Simulation summary

W at the Σ5 (210)[001] symmetric tilt grain boundary in fcc Ir, substituting for Ir, 3.03 solute atoms per nm² | r2SCAN + Landauer transport (remark: this method missed its lab check on pure metals' clean boundaries; may not be converged) | increase in resistance-area product over the clean boundary: 0.205 fΩ m² | resistance-area product: 0.660 fΩ m² | average reflection probability R: 57.5 % | G/A (Landauer): 0.8703 ×10¹⁵ S/m²
hydrogenated amorphous carbon (a-C:H, 36 at.% H, C₉₆H₅₄ cell), one Ar atom, static, min.-energy site, 1 cell, d(center–nearest atom) = 2.88 Å in pristine glass, min. contact d(Ar···H) = 2.89 Å | r2SCAN+rVV10 (remark: the glass is a bond-switching model) | guest harm. vib. freq. (highest, glass fixed): 60 cm^-1 | harmonic vibrational frequency of the guest's 2nd highest mode with the glass atoms frozen: 40 cm^-1 | harmonic wavenumber ν̃ of the 3rd highest guest mode in a rigid glass matrix: 30 cm^-1
the gas-phase dissociative ionization e⁻ + P(SH)2 → P(SH)⁺ + SH + 2 e⁻ | ωB97M-V//ωB97X-D3(BJ) (remark: not checked against measurements) | 0 K thermochemical threshold energy: 10.97 eV
amorphous In-Zn-O with In:Zn = 1:3, O atom (bonded to 4 Zn; 3.39 Å from the defect) at an O vacancy (charge +2; the missing O was bonded to 2 In and 1 Zn; nearest metals In at 2.3 Å, Zn at 2.3 Å, In at 2.7 Å, Zn at 2.8 Å and Zn at 2.9 Å) | HSE06 on r2SCAN geometries (remark: such values missed their lab check; a learned potential made the glass; the sign means little, as η is near 1) | ¹⁷O quadrupole coupling constant (C_Q): -2.18 MHz
freestanding (111)-oriented ZrO₂ thin film 10 cation layers thick, cut from the ferroelectric orthorhombic Pca2_1 phase, c as the polar axis, uptake of 4 H₂O per surface plus transfer of 1 H⁺ from the positive to the negative surface, cell area 46 Å² | r2SCAN+rVV10 (remark: not checked against measurements) | average M–(μ_2-OH) bond length at the P+ surface: 2.28 Å | average Bader charge of OH coordinated to 2 cations on the positively polarized surface: -0.71 e | average M–(μ_3-OH) bond length at the P+ surface: 2.29 Å | average Bader charge of OH coordinated to 3 cations on the positively polarized surface: -0.69 e | mean metal–H₂O distance for H₂O bonded to 1 metal atom at the positive polar face: 2.36 Å | average Bader charge q_B of H₂O attached to 1 cation on the positively polarised face: 0.01 e
bare Cu(111), one impact of a neutral 50 eV Ar atom, incident along the normal, on a line that passes 0.71 Å from Cu at the top and 1.90 Å from Cu at the top, slab at 0 K, depths below the host's highest atom, negative above it | r2SCAN molecular dynamics (remark: one trajectory, not a mean) | nearest-neighbor distance d_NN of the projectile at 24.3 fs: 1.48 Å | nearest-neighbor distance d_NN of the projectile at 33.5 fs: 1.59 Å | nearest-neighbor distance d_NN of the projectile at 62.9 fs: 2.52 Å | nearest-neighbor distance d_NN of the projectile at 77.8 fs: 2.81 Å | nearest-neighbor distance d_NN of the projectile at 91.1 fs: 3.20 Å | nearest-neighbor distance d_NN of the projectile at 117.7 fs: 4.18 Å
lanthanum-doped wurtzite GaN (33.3% of cation sites), (0001) film, +1% biaxial strain, one Ga₃₂La₁₆N₄₈ SQS | DFT (LDA) (remark: not checked against measurements) | a-axis length: 3.428 Å | unit-cell parameter c: 5.411 Å
clean (100) surface of TiN, reaction [C3H7O]* + Ru(EtCp)2 → EtCp* + [C3H7O]Ru(EtCp) (Ru(EtCp)2 = bis(ethylcyclopentadienyl)ruthenium) at a full inhibitor layer of isopropanol (bound by iPrOH → C3H7O* + ½ H2; 5.0 per nm²), less one molecule per cell,, in-plane cell area 1.78 nm², pressure of the gas 10 Pa | transition-state theory on r2SCAN+rVV10 (remark: not checked against measurements; from a constrained structure, not a true saddle; the final products' energy is unknown; with estimated vibrations) | log10 of the site-normalized net reaction rate in s⁻¹ at 150 °C, with competing channels neglected: -59.8 | log10 of the site-normalized net reaction rate in s⁻¹ at 250 °C, with competing channels neglected: -48.6 | log10 of the site-normalized net reaction rate in s⁻¹ at 350 °C, with competing channels neglected: -40.9
pair of neutral Se and Lu atoms in vacuum, interaction energy as a fraction of the bare internuclear repulsion, lowest state identified | scalar-relativistic r2SCAN (remark: not checked against measurements) | φ(r = 0.35 Å): 0.0840 | φ(r = 0.4 Å): 0.0650 | φ(r = 0.45 Å): 0.0513 | φ(r = 0.5 Å): 0.0410 | φ(r = 0.6 Å): 0.0262 | φ(r = 0.7 Å): 0.0168
gaseous Ni(OH)⁺, triplet, cation of: hydroxonickel | ωB97M-V//ωB97X-D3(BJ) (remark: the singlet is spin-contaminated, so the true gap is probably about twice this) | relative electronic energy of the singlet (triplet = 0): 0.50 eV
the gas-phase dissociative electron attachment e⁻ + AlMe(tBu) → Al(tBu) + CH3⁻ | B2GP-PLYP-D3(BJ)//ωB97X-D3(BJ) (remark: not checked against measurements) | 0 K thermochemical threshold energy: 1.91 eV
the gas-phase reaction RhCl(PF3)2 → Rh(PF3)2 + Cl | PBE0-D3(BJ) (remark: not checked against measurements) | 298 K enthalpy of reaction: 357.2 kJ/mol | entropy change of the reaction at 298 K and 1 bar: 149 J/(mol K)
the aqueous reaction H2O2 + GeHF(SiH3)2 → H2O + GeF(OH)(SiH3)2, undissociated molecules at 1 mol/L in pure water, no explicit solvent | LC-ωPBE-D3(BJ)/SMD//B3LYP-D4 (remark: checked against only a few measurements) | Gibbs free energy of reaction at 25 °C: -372.0 kJ/mol
amorphous Si3N4 with 4.3 NH2 and 4.3 NH per nm², reaction C7H5O2* + H* → C6H6 + CO2* at a full inhibitor layer of benzoic acid (bound by PhCOOH + NH2* → C7H5O2* + NH3; 4.3 per nm²), 1.16 nm² cell | r2SCAN+rVV10 (remark: one patch of a glass that a learned potential made; the slab has a lower form) | d_TS(H–C) of the bond formed in the reaction: 1.10 Å | transition-state distance of the cleaved C-C bond: 1.68 Å | d_TS(N–H) of the bond cleaved in the reaction: 2.45 Å | lower limit of the transition-state imaginary frequency: 112 cm^-1
adsorbed BiCl₃ on alpha-cristobalite SiO₂(101), 4.9 single SiOH/nm², 0.61 intact molecules per nm² | r2SCAN+rVV10 (remark: this method missed its lab check) | adsorption energy (negative if bound): -0.99 eV
the aqueous cleavage of the Ge-Ge bond of GeH(OH)2-GeH3 (a cluster model of germanium) by F⁻, 3 further explicit waters, etchant at 1 mol/L, associative path | LC-ωPBE-D3(BJ)/SMD//B3LYP-D4 (remark: this method missed its lab check) | G(reactant complex) − G(separated reactants) at 25 °C: 32.3 kJ/mol | Gibbs free energy of the first intermediate (adduct) relative to the separated reactants at 25 °C: 53.7 kJ/mol | free energy of the second transition state (Ge–Ge bond breaking) with respect to the isolated reactants at 25 °C: 132.9 kJ/mol | ΔG(IM2) relative to isolated reactants (bond cleaved, new group on central atom, T = 25 °C): 129.8 kJ/mol | Gibbs free energy of TS3 (Ge-O bond formation) relative to the separated reactants at 25 °C: 135.3 kJ/mol | G(Int3) − G(separated reactants) at 25 °C (Int3: bond cleaved, new group on the centre): 129.1 kJ/mol